First-principles data

| formula | symmetry | theory | result |
|---|---|---|---|
| orthorhombic iron(III) oxybromide | #59 | r2SCAN+U+rVV10 | stabilisation energy of the lowest-energy order found (collinear or non-collinear) with respect to the candidate's own magnetic order 5.0 meV per magnetic atom; noncollinear stabilization energy with the crystal structure held fixed 0.0 meV per magnetic atom; E(lowest collinear) − E(noncollinear) 0.0 meV per magnetic atom; energy gain of noncoplanar order over the lowest coplanar or collinear state 0.0 meV per magnetic atom; stabilization energy of the lowest collinear or noncollinear state relative to the ferromagnet 112 meV per magnetic atom; magnetisation with non-collinear order allowed 0.00 T |
| cubic Ba<sub>3</sub>SrMg<sub>2</sub>Ir<sub>2</sub>O<sub>12</sub> | #224 | r²SCAN | stabilisation energy of the lowest-energy order found (collinear or non-collinear) with respect to the candidate's own magnetic order 5.9 meV per magnetic atom; noncollinear stabilization energy with the crystal structure held fixed 3.6 meV per magnetic atom; angle between moments on the nearest non-collinearly aligned neighbours 109 deg; E(lowest collinear) − E(noncollinear) 3.4 meV per magnetic atom; energy gain of noncoplanar order over the lowest coplanar or collinear state 1.0 meV per magnetic atom; magnetisation with non-collinear order allowed 0.00 T |
| MnFeZr2O5N | P31m | r2SCAN+U | stabilisation energy of the lowest-energy order found (collinear or non-collinear) with respect to the candidate's own magnetic order 14.2 meV per magnetic atom; noncollinear stabilization energy with the crystal structure held fixed 17.4 meV per magnetic atom; angle between moments on the nearest non-collinearly aligned neighbours 120 deg; E(lowest collinear) − E(noncollinear) 13.8 meV per magnetic atom; energy gain of noncoplanar order over the lowest coplanar or collinear state 0.0 meV per magnetic atom; stabilization energy of the lowest collinear or noncollinear state relative to the ferromagnet 201 meV per magnetic atom |
| triclinic Sr<sub>11</sub>Ru<sub>10</sub>O<sub>33</sub> | #2 | r²SCAN | stabilisation energy of the lowest-energy order found (collinear or non-collinear) with respect to the candidate's own magnetic order 0.0 meV per magnetic atom; noncollinear stabilization energy with the crystal structure held fixed 0.0 meV per magnetic atom; E(lowest collinear) − E(noncollinear) 0.0 meV per magnetic atom; energy gain of noncoplanar order over the lowest coplanar or collinear state 0.0 meV per magnetic atom; stabilization energy of the lowest collinear or noncollinear state relative to the ferromagnet 5 meV per magnetic atom; magnetisation with non-collinear order allowed 0.00 T |
| rhombohedral Rb<sub>2</sub>GeIr<sub>3</sub>O<sub>12</sub> | #166 | r²SCAN | stabilisation energy of the lowest-energy order found (collinear or non-collinear) with respect to the candidate's own magnetic order 0.0 meV per magnetic atom; noncollinear stabilization energy with the crystal structure held fixed 0.0 meV per magnetic atom; E(lowest collinear) − E(noncollinear) 0.0 meV per magnetic atom; energy gain of noncoplanar order over the lowest coplanar or collinear state 0.0 meV per magnetic atom; stabilization energy of the lowest collinear or noncollinear state relative to the ferromagnet 19 meV per magnetic atom; magnetisation with non-collinear order allowed 0.00 T |
| Ca2Ru3O8 | C2/m | r²SCAN | stabilisation energy of the lowest-energy order found (collinear or non-collinear) with respect to the candidate's own magnetic order 0.0 meV per magnetic atom; noncollinear stabilization energy with the crystal structure held fixed 0.0 meV per magnetic atom; E(lowest collinear) − E(noncollinear) 0.0 meV per magnetic atom; energy gain of noncoplanar order over the lowest coplanar or collinear state 0.0 meV per magnetic atom; stabilization energy of the lowest collinear or noncollinear state relative to the ferromagnet 54 meV per magnetic atom; magnetisation with non-collinear order allowed 0.00 T |
| monoclinic ferric oxyhydroxide | #8 | r2SCAN+U+rVV10 | stabilisation energy of the lowest-energy order found (collinear or non-collinear) with respect to the candidate's own magnetic order 8.3 meV per magnetic atom; noncollinear stabilization energy with the crystal structure held fixed 6.6 meV per magnetic atom; angle between moments on the nearest non-collinearly aligned neighbours 153 deg; E(lowest collinear) − E(noncollinear) 7.7 meV per magnetic atom; energy gain of noncoplanar order over the lowest coplanar or collinear state 0.0 meV per magnetic atom; stabilization energy of the lowest collinear or noncollinear state relative to the ferromagnet 185 meV per magnetic atom |
| orthorhombic Bi<sub>3</sub>FeO<sub>6</sub> | #36 | r2SCAN+U | stabilisation energy of the lowest-energy order found (collinear or non-collinear) with respect to the candidate's own magnetic order 0.0 meV per magnetic atom; noncollinear stabilization energy with the crystal structure held fixed 0.0 meV per magnetic atom; E(lowest collinear) − E(noncollinear) 0.0 meV per magnetic atom; energy gain of noncoplanar order over the lowest coplanar or collinear state 0.0 meV per magnetic atom; stabilization energy of the lowest collinear or noncollinear state relative to the ferromagnet 3 meV per magnetic atom; magnetisation with non-collinear order allowed 0.00 T |
| cubic Pb<sub>2</sub>Cu<sub>2</sub>O<sub>7</sub> | #227 | r2SCAN+U | stabilisation energy of the lowest-energy order found (collinear or non-collinear) with respect to the candidate's own magnetic order 0.0 meV per magnetic atom; noncollinear stabilization energy with the crystal structure held fixed 0.0 meV per magnetic atom; E(lowest collinear) − E(noncollinear) 0.0 meV per magnetic atom; energy gain of noncoplanar order over the lowest coplanar or collinear state 0.0 meV per magnetic atom; stabilization energy of the lowest collinear or noncollinear state relative to the ferromagnet 51 meV per magnetic atom; magnetisation with non-collinear order allowed 0.00 T |
| rhombohedral FeRhO<sub>3</sub> | #161 | r2SCAN+U | stabilisation energy of the lowest-energy order found (collinear or non-collinear) with respect to the candidate's own magnetic order 0.0 meV per magnetic atom; noncollinear stabilization energy with the crystal structure held fixed 0.0 meV per magnetic atom; E(lowest collinear) − E(noncollinear) 0.0 meV per magnetic atom; energy gain of noncoplanar order over the lowest coplanar or collinear state 0.0 meV per magnetic atom; stabilization energy of the lowest collinear or noncollinear state relative to the ferromagnet 123 meV per magnetic atom; magnetisation with non-collinear order allowed 0.00 T |
| hexagonal CuFeO<sub>3</sub> | #194 | r2SCAN+U | stabilisation energy of the lowest-energy order found (collinear or non-collinear) with respect to the candidate's own magnetic order 56.2 meV per magnetic atom; noncollinear stabilization energy with the crystal structure held fixed 0.0 meV per magnetic atom; E(lowest collinear) − E(noncollinear) 0.0 meV per magnetic atom; energy gain of noncoplanar order over the lowest coplanar or collinear state 0.0 meV per magnetic atom; magnetisation with non-collinear order allowed 0.07 T; resultant moment per magnetic site with spin orientations relaxed 0.17 Bohr magnetons |
| monoclinic Ti<sub>3</sub>RuO<sub>8</sub> | #8 | r2SCAN+U | stabilisation energy of the lowest-energy order found (collinear or non-collinear) with respect to the candidate's own magnetic order 0.0 meV per magnetic atom; noncollinear stabilization energy with the crystal structure held fixed 0.0 meV per magnetic atom; E(lowest collinear) − E(noncollinear) 0.0 meV per magnetic atom; energy gain of noncoplanar order over the lowest coplanar or collinear state 0.0 meV per magnetic atom; resultant moment per magnetic site with spin orientations relaxed 0.67 Bohr magnetons |